Calculated properties

## MnPtNi6 (P4/mmm)
DFT (PBEsol) results
N(E) within ~0.2 eV of E_F: 1.542 states/eV per atom
degree of spin polarisation around E_F: -32.06 %
largest local magnetic moment (spin contribution): 3.000 μB

## RbN2 (I4/mmm), in the unit cell of CsN2
DFT (PBEsol) results
N(E) within ~0.2 eV of E_F: 0.806 states/eV per atom
mean magnitude of the group velocity on the Fermi surface: 2.781 10⁵ m/s

## PbSi (I-4m2)
RPBE results
N(E) within ~0.2 eV of E_F: 0.484 states/eV per atom
mean magnitude of the group velocity on the Fermi surface: 11.66 10⁵ m/s

## Co2Cu3Al2 (R3m)
DFT (PBEsol) results
N(E) within ~0.2 eV of E_F: 0.753 states/eV per atom
degree of spin polarisation around E_F: -49.23 %
largest local magnetic moment (spin contribution): 1.622 μB

## Co2Ni2VGe (P3m1), P = 5 GPa
DFT-LDA results
N(E) within ~0.2 eV of E_F: 0.969 states/eV per atom

## ZrTiVSi3 (Amm2)
DFT (PBEsol) results
N(E) within ~0.2 eV of E_F: 0.473 states/eV per atom

## NbS2, sheet
DFT (PBE) results
N(E) within ~0.2 eV of E_F: 0.592 states/eV per atom
mean 2D Young's modulus: 84.38 N/m

## RuAl (R-3m)
MS2 results
N(E) within ~0.2 eV of E_F: 0.650 states/eV per atom
mean magnitude of the group velocity on the Fermi surface: 4.755 10⁵ m/s
energy per atom referenced to the P213 structure: 125.0 meV/atom

## Cu2O3 (Pn-3m)
r2SCAN+D3(BJ) results
N(E) within ~0.2 eV of E_F: 0.836 states/eV per atom

## 2H-Ag, hexagonal close-packed starting structure
LDA (VWN) results
N(E) within ~0.2 eV of E_F: 0.285 states/eV per atom

## Fe3Ni4Hg (Pmmm), -0.8% equibiaxial strain in (001)
vdW-DF-cx results
N(E) within ~0.2 eV of E_F: 0.815 states/eV per atom
degree of spin polarisation around E_F: -55.41 %
largest local magnetic moment (spin contribution): 2.828 μB

## CoNiAs2 (P-3m1), uniaxial [11-20] strain of -2.4%, laterally clamped
PW91 results
N(E) within ~0.2 eV of E_F: 0.653 states/eV per atom
mean magnitude of the group velocity on the Fermi surface: 4.411 10⁵ m/s

## CsCl-type NiAl, +1.6% equibiaxial strain in (111)
DFT-LDA results
N(E) within ~0.2 eV of E_F: 0.403 states/eV per atom
mean magnitude of the group velocity on the Fermi surface: 7.511 10⁵ m/s
strain energy: 6.940 meV/atom
direction-averaged in-plane stress σ_ip (positive for tension): 6.144 GPa

## PdSi (P213)
MS2 results
N(E) within ~0.2 eV of E_F: 0.312 states/eV per atom

## Co3Cu2 (C2/m), +0.8% biaxial strain in the (100) plane
AM05 results
N(E) within ~0.2 eV of E_F: 1.088 states/eV per atom
degree of spin polarisation around E_F: -68.53 %
largest local magnetic moment (spin contribution): 1.548 μB
strain energy: 1.083 meV/atom
direction-averaged in-plane stress σ_ip (positive for tension): 1.966 GPa

## AgIn4AuSn4 (C2), in the unit cell of CuIn4AuSn4
DFT (PBEsol) results
N(E) within ~0.2 eV of E_F: 0.410 states/eV per atom

## SiGe (P63/mmc)
PW91 results
N(E) within ~0.2 eV of E_F: 0.356 states/eV per atom

## B2 ScRu (Pm-3m), P = 16 GPa
DFT (PBEsol) results
N(E) within ~0.2 eV of E_F: 0.771 states/eV per atom
mean magnitude of the group velocity on the Fermi surface: 5.900 10⁵ m/s
melting point: 2626 K
experiment: ScRu (B2, Pm-3m) at ambient pressure: melting point 2473 K

## AgGaSSe (Pm)
PBEsol+D3 results
N(E) within ~0.2 eV of E_F: 0.349 states/eV per atom

## KFe2As2 (I4/mmm), uniaxial [110] strain of -4.5%, laterally clamped
DFT (PBE) results
N(E) within ~0.2 eV of E_F: 0.748 states/eV per atom
degree of spin polarisation around E_F: -51.73 %
largest local magnetic moment (spin contribution): 1.027 μB
strain energy: 15.40 meV/atom
uniaxial normal stress (compression negative): -5.481 GPa

## Co3Ni (P-6m2)
DFT (PBEsol) results
N(E) within ~0.2 eV of E_F: 0.979 states/eV per atom
mean magnitude of the group velocity on the Fermi surface: 2.993 10⁵ m/s
degree of spin polarisation around E_F: -68.49 %
largest local magnetic moment (spin contribution): 1.622 μB
energy per atom referenced to the P2/m structure: 5.96 meV/atom

## ordered In0.5Ga0.5As0.5Sb0.5 (R3m)
PBE+D3(BJ) results
N(E) within ~0.2 eV of E_F: 0.090 states/eV per atom

## ordered ZnSe0.75S0.25 (Pm-3m)
DFT (PBEsol) results
N(E) within ~0.2 eV of E_F: 0.261 states/eV per atom

## TaMoN2 (P-3m1)
DFT (PBEsol) results
N(E) within ~0.2 eV of E_F: 0.393 states/eV per atom
mean magnitude of the group velocity on the Fermi surface: 6.190 10⁵ m/s